First-principles data

LC-ωPBE-D3(BJ)/SMD//B3LYP-D4 run on F⁻-assisted aqueous reaction Si(NHSiH3)3-NH2 + H2O (Si–N cleavage, silicon nitride cluster model), explicit solvation by 3 further H2O, 1 mol dm⁻³ etchant, by an associative mechanism (remark: this method missed its lab check; the change with temperature is unreliable; ωB97M-V's Si-N barriers are far below those from measured etch rates) finished: per-bond log10 TST rate (rate in s⁻¹) for 1 M etchant at T = 80 °C = -4.4